{"formula": "CsKHfSe₃", "sg": "No. 15", "xc": "r2SCAN+rVV10 shifted to the HSE06 gap", "refractive index at 589 nm (nearly perpendicular to the bc plane)": 2.17, "refractive index at 589 nm (along b)": 2.36, "refractive index at 589 nm (at 8° from c)": 2.48}
{"formula": "CaTbMo₂O₈", "sg": "No. 82", "xc": "r2SCAN+U shifted to the HSE06 gap", "refractive index at 589 nm (across c)": 2.16, "refractive index at 589 nm (along c)": 1.99}